DFT results

Calculations on the (103) surface of CdGa2GeAs4 (I-42m) with r2SCAN+rVV10 yield a surface energy of 0.81 J m-2.